ordered HgS0.5Se0.5 (R3m) / GGA-PBE / density 7.360 g/cm³ / mean distance to the nearest neighbour 2.626 Å / lattice constant a 4.337 Å / mean distance from the Hg site to its 4 nearest neighbours 2.658 Å